{"formula": "O vacancy with added H near the interface of monoclinic HfO₂(001) on amorphous SiO₂", "case": "distance to interface 2 = 0.8 Å, in m-HfO₂", "xc": "HISS", "remark": "one site in one model; the passivant doesn't stay bonded at the defect; includes a wider rearrangement of the stack; its depth differs with its charge; the same calculation in HSE06 missed its lab check", "trap energy above the monoclinic HfO₂ valence band, +3/+1 transition [eV]": 3.60}